AlN (aluminum nitride) (No. 186), I3 (T2) stacking fault on (0001) by PBEsol on r2SCAN geometries (remark: not checked against measurements) => planar fault energy 193 mJ/m²
polar orthorhombic hafnium oxide (No. 29), N_{O}–V_{O} complex, charge 0, spin 1/2, on the O site with 3 Hf at a mean 2.10 Å and the O site with 4 Hf at a mean 2.18 Å, about C1 symmetry, nucleus: Hf with 6 O at 2.06 to 2.26 Å and 1 N at 2.14 Å, 6.39 Å from the atom with the most spin by DD-PBE0 on HSE06 geometries (remark: the electron may be partly the host's own) => Voronoi spin population of the atom 0.010 electrons
Cl/Si0.5Ge0.5(100)-(2×1) (two Cl per dimer, one on each atom), reaction Cl* + Ge2H6 → H* + GeH2(GeH3)Cl, surface cell area 1.22 nm² by rev-vdW-DF2//r2SCAN+rVV10 (remark: r2SCAN+rVV10 missed its lab check on barriers; a lower path may exist; a lower, reacted state exists; one random arrangement of the alloy) => transition-state energy relative to the adsorbed state 1.27 eV
amorphous In2O3, O atom (of a hydroxyl; neighbours In at 2.18 Å (which has 6 O), In at 2.18 Å (5 O), In at 2.57 Å (6 O); H at 0.970 Å; 0.97 Å from the defect) at interstitial H (charge +1; as a hydroxyl; nearest metals In at 2.6 Å, In at 2.6 Å, In at 2.8 Å, In at 2.8 Å and In at 3.5 Å) by HSE06 ΔSCF on r2SCAN geometries (remark: a learned potential made the glass; without the cell's charged background, about 0.2 eV higher per unit of positive charge) => EB(O 1s) − ⟨EB(O 1s, defect-free film)⟩ 2.38 eV
gaseous CBr3⁺, singlet, cation of: tribromomethyl radical by ωB97X-D3(BJ) => ZPE 0.187 eV
N adsorbed on clean Mo(100), coverage 10.1 nm⁻², reaction NH3(g) → N(surface) + 3/2 H2(g), 0.79 nm² supercell by RPBE//r2SCAN+rVV10 (remark: r2SCAN+rVV10 missed its lab check; a rebuilt layer, which a real surface needn't reach; r2SCAN+rVV10's magnetism here may be an artefact) => mean differential reaction energy over the range from zero to this coverage -0.73 eV
Ag3Sb (No. 59), r²SCAN meta-GGA geometry, axes labelled b, c, a from longest to shortest by hybrid DFT (HSE06) => specific Sharvin conductance, (111) plane 0.224 ×10¹⁵ S/m²
aqueous conversion of [CoF6]³⁻ (octahedral, singlet) to [CoF6]³⁻ (octahedral, quintet) by r2SCAN-D4/SMD//B3LYP-D4 with no outer waters (remark: not checked against measurements; a species may have a lower form) => Gibbs energy change under standard-state conditions at 25 °C -13.9 kJ mol⁻¹
Si dangling bond (backed by three Si) near the interface of HfO2/SiO2 on Si(001) (model 2), 0.6 Å into the Si from interface 1, the upper (001) face of Si against SiO2, total charge 0, reaction: Si• + H2 → Si-H + H by RPBE (remark: one path at one site in one model; the same calculation in HSE06 missed its lab check) => ΔE‡ (forward) 1.28 eV
non-crystalline Ga-Zn oxide of metal composition Ga:Zn = 5:1, Ga atom (bonded to 5 O; 3.86 Å from the defect) at interstitial H (charge -1; as a hydroxyl; nearest metals Ga at 2.3 Å, Zn at 2.4 Å, Ga at 2.5 Å, Ga at 2.6 Å and Ga at 2.7 Å) by HSE06 on r2SCAN geometries (remark: such values missed their lab check; a learned potential made the glass; metals trap two of the electrons, and in HSE06 such forms are almost never as stable as charge +1; includes a lasting rearrangement of the glass) => ⁷¹Ga quadrupolar coupling constant C_Q 16.9 MHz
antiparallel bilayer of MoSe2 in AbA CbC stacking, registry given bottom first, anions in caps by r2SCAN+rVV10 (remark: not checked against measurements) => E_VBM(Γ) − E_vac (top side) -5.420 eV, fraction of the VBM state localized on layer 1 from the bottom 50 %, fraction of the VBM state localized on layer 2 from the bottom 50 %, energy of the conduction band bottom at K with the top-side vacuum level set to zero -4.010 eV, layer 1 contribution to the CBM (layers counted from the bottom) 50 %, layer 2 contribution to the CBM (layers counted from the bottom) 50 %
uncovered Ru(0001) compared with a SiOCH surrogate, methylated amorphous SiO2 carrying 2.8 Si-bound CH3 and 1.4 OH per nm², initial uptake of bis(ethylcyclopentadienyl)ruthenium after the inhibitor iodoethane (100 Pa; a layer with a one-molecule gap in each cell wherever it stays), under 10 Pa of precursor by transition-state theory on rev-vdW-DF2//r2SCAN+rVV10 (no better than guessing on published processes) (remark: this method missed its lab check on sticking probabilities; first steps on ideal surfaces, not a film's selectivity; one patch of a glass that a learned potential made; the slab may have a lower form; this approach missed its lab check on selectivity; uptake on Ru(0001) may be too high; uptake on SiOCH may be too high) => log10 of the ratio of the uptake rate on Ru(0001) to that on SiOCH at 250 °C 17.8, log10 of the ratio of the uptake rate on Ru(0001) to that on SiOCH at 350 °C 15.0
rutile-type TiO2 with 2 substitutional In on the Ti sublattice and 1 vacancy on the O sublattice per 12-formula-unit cell, lowest arrangement found, stress-free, space group Pm, the ideal rutile cell's axes a ≤ b, single domain at 0 K and fixed strain by r2SCAN+rVV10 with PBEsol's Born charges and ε∞ (remark: this method missed its lab check; the rutile cell can't hold a distortion that may lower it; seems to include a switch that may be irreversible; the cell is polar, so this may be a frozen ferroelectric's response; undoped rutile TiO2 comes out much too soft) => large-signal permittivity along c over ±1 MV/cm 132, change in c-axis polarization on applying 1 MV/cm along c with the stiffer polarity 5.31 μC cm⁻², stored energy density at 1 MV/cm along c (stiffer field polarity) 2.50 J/cm³, ΔPc at 1 MV/cm (E ∥ c, softer sense) 17.91 μC cm⁻², energy storage density at 1 MV/cm in the softer direction along the c axis 8.06 J/cm³
amorphous Si3N4 with 4.3×10¹⁴ cm⁻² NH2 and 4.3×10¹⁴ cm⁻² NH, reaction [C5H7O2]* + HfI4 → I* + [C5H7O2]HfI3 at a full inhibitor layer of acetylacetone (enol) (bound by Hacac + NH2* → C5H7O2* + NH3; 3.4 per nm²), 1.16 nm² surface unit cell, gas-phase pressure of 10 Pa by transition-state theory on rev-vdW-DF2//r2SCAN+rVV10 (remark: not checked against measurements; a higher saddle may lie on the way; its edge-sharing tetrahedra may be unusually reactive; one patch of a glass that a learned potential made; the slab has a lower form; with estimated vibrations) => log10 of the site-normalized net reaction rate in s⁻¹ at 150 °C, with competing channels neglected -33.6, log10 of the site-normalized net reaction rate in s⁻¹ at 250 °C, with competing channels neglected -27.7, log10 of the site-normalized net reaction rate in s⁻¹ at 350 °C, with competing channels neglected -23.7
Ti(OiPr)4 adsorbed on a free monolayer of MoS2, with one top S in 16 missing, adsorbed as the whole molecule, 0.72 per square nanometre by rev-vdW-DF2//r2SCAN+rVV10 (remark: not checked against measurements) => adsorption energy, defined as E(adsorbate/surface) − E(surface) − E(free adsorbate) -1.03 eV
monoclinic Y:ZrO2 (space group P21/c) with 6.25% Y on the cation sublattice, 1.56% compensating vacancies on the O sublattice and sequential dopant filling of adjacent cation layers perpendicular to the polar phase's c axis, unstrained Zr30Y2O63 supercell by r2SCAN+rVV10 => smallest of the three pseudocubic lattice parameters 5.160 Å, intermediate pseudocubic lattice parameter 5.234 Å, longest pseudocubic lattice parameter 5.320 Å
gas-phase dissociative electron attachment e⁻ + TaCl2(OEt) → TaCl(OEt) + Cl⁻ by ωB97M-V//ωB97X-D3(BJ) (remark: not checked against measurements; spin-contaminated; a ground state's spin is unsure) => 0 K thermochemical limit for the reaction 1.13 eV
clean Cu(111), C atom (in CH3Zn; bonded to 3 H and Zn) of reacted ZnMe2 (split into CH3Zn (on Cu) and CH3 (on Cu)), areal coverage of 1.14 per square nanometer by r2SCAN on r2SCAN+rVV10 geometries (remark: other products may be lower; the hole is probably overscreened in this small cell) => net Bader charge of the core-ionized carbon atom, core-hole charge included -1.17 e, Bader electron gain ΔN of the adsorbate in response to core ionization (overestimates the transferred charge) 0.69
interstitial N at the Al3Sc(111)/Ta-terminated WC-type TaN(0001) interface, A = 0.87 nm² per solute, coincidence lattice of 1:4 surface meshes, azimuthal rotation 0°, TaN strained by -1.6% and -1.6% by DFT (PBEsol) (remark: not checked against measurements; an idealized interface, with no sites tried inside the TaN) => ΔE_seg for the preferred segregation site, vs an interstitial site in bulk Al3Sc (<0 = bound) -0.52 eV
second transition state in the aqueous cleavage of the Ti-N bond of Ti(OH)3-NHTi(OH)3 (a cluster model of the oxidised surface of a nitride of Ti) by Cl⁻, 3 further explicit waters, etchant at 1 mol/L, a path on which the metal first binds the new group; at this point: 2 H transfers by B3LYP-D4/C-PCM => length of the Ti–N bond to the leaving group 2.180 Å, magnitude of the imaginary wavenumber 1193 cm-1
an isolated pair of neutral Si and Pb atoms, lowest electronic state found, relative to the separate atoms by scalar-relativistic MP2 (remark: not checked against measurements; less sure, as one determinant describes the pair poorly) => interatomic potential at 0.6 Å 959.3 eV
Al(N(CH3)2)Cl2 adsorbed on Al-terminated Al3Ti(110) by RPBE//rev-vdW-DF2 (remark: the same calculation in rev-vdW-DF2 missed its lab check on binding energies) => adsorption Gibbs free energy ΔG_ads(T, p) at T = 200 °C and p = 10 Pa, harmonic approximation 0.14 eV, adsorption Gibbs free energy ΔG_ads(T, p) at T = 300 °C and p = 10 Pa, harmonic approximation 0.42 eV, adsorption Gibbs free energy ΔG_ads(T, p) at T = 400 °C and p = 10 Pa, harmonic approximation 0.70 eV
NiP (nickel monophosphide) (No. 61) by r2SCAN+rVV10//rev-vdW-DF2 (remark: not checked against measurements) => free energy of formation from the elements (solid Ni + black phosphorus) at 200 °C, harmonic approximation -0.477 eV per atom, free energy of formation from the elements (solid Ni + black phosphorus) at 300 °C, harmonic approximation -0.476 eV per atom, free energy of formation from the elements (solid Ni + black phosphorus) at 400 °C, harmonic approximation -0.475 eV per atom
gas-phase reaction HiPr-amd → CH3CH(CH3)NHC(CH3)NH + CH3CHCH2, HiPr-amd: N,N'-diisopropylacetamidine by RPBE//PBE0-D3(BJ) (remark: not checked against measurements) => ΔH_rxn at 298 K 34.8 kJ mol⁻¹
rutile-type TiO2 with 2 substitutional Nd on the Ti sublattice and 1 vacancy on the O sublattice per 16-formula-unit cell, lowest in energy of the arrangements tried, relaxed to σij = 0, P1 space group, indexed on the ideal rutile cell with a ≤ b by DFT (LDA) (remark: the same calculation in r2SCAN+rVV10 missed its lab check; the rutile cell is partly reconstructed; the rutile cell can't hold a distortion that may lower it; the cell is polar, so this may be a frozen ferroelectric's response; undoped rutile TiO2 comes out much too soft) => polar soft-mode frequency ωSM along a 210 cm-1, frequency of the soft mode polarized along b 61 cm-1, c-axis soft-mode frequency 50 cm-1, soft-mode fraction of the ionic dielectric constant along a 0.11, soft-mode fraction of the ionic dielectric constant along b 0.17, ratio of the soft-mode dielectric strength to the ionic permittivity along c 0.39
amorphous In-Ga-Zn oxide (In:Ga:Zn = 10:1:1), O atom (bonded to 4 In at 2.11 to 2.44 Å), defect-free, quenched sample 3 by DFT (r2SCAN) (remark: such values missed their lab check; a learned potential made the glass) => ¹⁷O C_Q 2.22 MHz, electric field gradient asymmetry parameter 0.25
wurtzite gallium nitride, As_{N}–Ga_{i} complex, charge +1, atom: N with 4 Ga at 1.97 Å, 2.8 Å from the defect by r2SCAN ΔSCF (remark: such values missed their lab check) => N 1s core-level shift relative to the perfect crystal 0.45 eV, initial-state contribution to the N 1s core-level shift relative to the perfect crystal 0.57 eV, final-state relaxation contribution to the N 1s BE shift from the perfect-lattice value -0.12 eV
thermal ALD of RuSi with RuF5 as the first precursor and SiH4 then H2 as co-reactants on the Ru/Si-terminated (110) face of CsCl-structured RuSi, doses: 10 Pa for 2 s then 100 Pa for 10 s then 100 Pa for 10 s, with 5 s purges by a mean-field microkinetic model on optB88-vdW//rev-vdW-DF2 (worse than guessing on published processes) (remark: this model missed its lab check; some by-products' volatility is assumed; saturation is unsure, as dense layers rebuild the surface; self-limited growth, off the film's composition; the amount may depend on the film's assumed reach; the outcome rests on a by-product's vapour pressure, which is very unsure) => net Ru gain per ALD cycle at a substrate temperature of 200 °C 19 atoms/nm², net Si gain per ALD cycle at a substrate temperature of 200 °C 28 atoms/nm²
α-quartz silica (No. 154), As_{O} center, most favourable atomic arrangement for each defect charge by DFT (r2SCAN) (remark: the supercell may bias an open shell's anisotropy; not checked against measurements) => formation energy sensitivity to equibiaxial tensile strain in the (001) plane for the defect with charge 0, ∂E_form/∂ε -138 meV/%, rate of change of the formation energy with uniaxial-stress tensile strain along [100], q = 0, lowest value over orientations -104 meV/%, maximum ∂E_form/∂ε over orientations, uniaxial tension along [100] with lateral relaxation, charge state 0 -32 meV/%
body-centered cubic niobium, vacancy-mediated Co diffusion on the Nb sublattice, path: the lowest for long-range travel by DFT (PBEsol) (remark: this method makes the host too soft in shear; an unconfirmed saddle; this method missed its lab check) => Em(ΔV/V0 = -1.5%, hydrostatic strain) 1.566 eV, Em(ΔV/V0 = +1.5%, hydrostatic strain) 1.482 eV, migration energy at -2% biaxial strain in the (110) plane for the most favorable orientation 1.495 eV, migration energy at +2% biaxial strain in the (110) plane for the most favorable orientation 1.458 eV, activation energy for migration in the most favorable orientation, uniaxially stressed along [100] to -1% strain 1.534 eV, activation energy for migration in the most favorable orientation, uniaxially stressed along [100] to +1% strain 1.525 eV
aqueous cleavage of the Si-Si bond of SiH(OSiH3)2-SiH3 (a cluster model of silicon's native oxide) by water, extra explicit H2O: 3, medium: pure water, mechanism: associative by ωB97M-V/SMD//B3LYP-D4 (remark: this method missed its lab check) => ΔE_elec of the reactant complex vs. separated reactants -22.8 kJ mol⁻¹, TS1 electronic energy relative to infinitely separated reactants (Si-O bond forming, 2 H transfers) 32.4 kJ mol⁻¹, electronic energy of adduct IM1 with respect to the separated reactants 19.6 kJ mol⁻¹, electronic energy of transition state 2, where the silicon–silicon bond breaks, relative to infinitely separated reactants 45.8 kJ mol⁻¹, electronic energy ΔE of intermediate 2 (after bond scission, with a new group bound to the centre) referenced to the free reactants 20.9 kJ mol⁻¹, relative electronic energy of TS3 (transfer of 2 H, separated reactants = 0) 25.7 kJ mol⁻¹
molecule of O2 occupying an interstice of a low-density amorphous InGaZnO4 network (mass density 5.53 g/cm³), EF = E_CBM, with respect to O2(g), site bordering a void, geometry at charge 0: spin-triplet O2, both O atoms without metal bonds by HISS (remark: a learned potential made the glass; not checked against measurements, and a related check on crystals missed; without dispersion; one site in one model) => charged-state formation energy (q = 0) 0.01 eV